With r²SCAN+D3(BJ)-ATM, we obtain for ordered In0.25Ga0.25Al0.5N in #82 (-2.4% [100] uniaxial strain) an energy relative to the unstrained cell of 3.299 meV/atom and a uniaxial stress, positive in tension of -3.616 GPa. With revPBE, we obtain for WMoTe4 in P-6m2 (at 4 GPa) a theoretical smallest direct gap of 0.903 eV. With HSE06@PBE, we obtain for Na5Sb5P6H2 in Cm (+1.5% shear strain between [100] and [010]) a theoretical band gap of 0.80 eV. With r²SCAN, we obtain for Hf3Si3N8 in #44 (remark: doubtful) a hole mass (harmonic mean over directions) of 2.013 m_e. Calculations on CsNa2CuS2 in P4mm with HSEsol yield a theoretical smallest direct gap of 1.531 eV. With GGA-PBE, we obtain for a sheet of Bi2Se3 (+1% biaxial strain in its plane) an ionization potential of 6.01 eV. With MS2, we obtain for AuSn2 in #225 (remark: doubtful) a mean Fermi velocity of 9.918 10⁵ m/s. With SevenNet-0 (machine-learned potential), we obtain for alpha-cesium lead triiodide an energy relative to the Pnma structure of 56.44 meV/atom.